compound; space group; case; method; result
K2GaCl4F; P4/mmm; -; r2SCAN+SOC; "valence-band spin splitting Δ_v 0.00 meV; valence-band spin-splitting strength α_v 0.00 eV Å; conduction-band spin splitting 0.00 meV; conduction band spin splitting parameter α_c 0.00 eV Å"
townendite (ZrNa8Si6O18); -; -; r2SCAN shifted to the HSE06 gap; "static refractive index n(0) 1.59; ε_∞ 2.51; refractive index n (λ = 589 nm) 1.60; Δn (long-wavelength limit) 0.009; optical birefringence at 589 nm 0.009; V_d 61"
W2Be17; R-3m; -; r²SCAN; "ε_2 at 0.5 eV excluding the intraband (Drude) term 71; ε_2 at 0.75 eV excluding the intraband (Drude) term 57; ε_2 at 1 eV excluding the intraband (Drude) term 38; ε_2 at 1.25 eV excluding the intraband (Drude) term 25; ε_2 at 1.5 eV excluding the intraband (Drude) term 19; ε_2 at 2 eV excluding the intraband (Drude) term 15"
Ho2Ni2Pb; Cmmm; -; r²SCAN; "ratio of absorption cross-section to particle volume for a small sphere suspended in water at wavelengths of 400 to 700 nm 16 μm²/μm³; ratio of absorption cross-section to particle volume for a small sphere suspended in water at wavelengths of 700 to 1350 nm 5.9 μm²/μm³"
Sn4Pt3NiLa2; P-4m2; -; r²SCAN; "ε′(633 nm) -1.4; imaginary part of the dielectric constant at a wavelength of 633 nm 15"
IrMn5; Cmmm; Mössbauer signal from 193Ir nuclei; r²SCAN; Ir IS vs. Ir metal 0.88 mm/s
SnCoTcTi; F-43m; -; r²SCAN; "number of 5s electrons per tin atom in filled states 1.3; centre of gravity of the occupied Sn 5s states with respect to the top of the valence band -9.09 eV; number of 5p electrons per tin atom in filled states 2.9; centre of gravity of the occupied Sn 5p states with respect to the top of the valence band -4.37 eV"
Sc4PtC2; Cmcm; -; r²SCAN; "bare plasma frequency ω_pl 2.67 eV; rms Fermi velocity ⟨v_F²⟩^(1/2) 2.63 ×10⁵ m/s; ρ_0λ product 23.2 ×10⁻¹⁶ Ω m²; lowest plasma frequency ω_p 1.60 eV; maximum plasma frequency 3.88 eV; resistivity–mean free path product along the best axis 14.6 ×10⁻¹⁶ Ω m²"